crystal  symmetry  method  result
ordered AlP0.5Sb0.5  Pmc21  PET-MAD-S 1.6 (machine-learned potential)  formation enthalpy -0.43 eV atom⁻¹
InBiNb2O8  I-4  GAM  electron effective mass m* 1.39 mₑ